The Si(Hf) defect in monoclinic hafnium oxide in P2₁/c (total magnetic moment 0 μB for q = 0 and 1 μB for q = -1, metastable configuration at q = 0) was studied in HISS (remark: one vibration describes it poorly; the host also self-traps holes; such values missed their lab check), where its emission FWHM at 0 K for hole capture in charge state -1 equals 0.43 eV.